Calculated properties

With r2SCAN on r2SCAN+rVV10 geometries, we obtain for a free-standing (101) film of 6 cation layers cut from tetragonal (P42/nmc) HfO2 (indexed on a 3.6 × 3.6 × 5.2 Å cell, bare, doped with 1 Ba for Hf and 1 O vacancy per 45 Å² cell, dopants in the middle layers) (remark: not checked against measurements; includes the doped film's leaving its phase) a solution energy (taking up rock-salt BaO and giving off monoclinic HfO2) of 0.000 eV per Ba and a magnitude of the change on doping in the vacuum-level step of 0.12 eV.